First-principles data

[DFT-PBEsol] PtSeS (space group R3m), carriers: electrons, per-atom: 0.1: superconducting T_c for n-type doping of 0.1 electrons/atom = 5.5 K, critical temperature for superconductivity in anisotropic theory under n-type doping of 0.1 electrons per atom = 5.7 K, λ_ep (electron-doped, 0.1 e⁻/atom) = 0.65, ω_log at an electron doping of 0.1 e/atom = 17.1 meV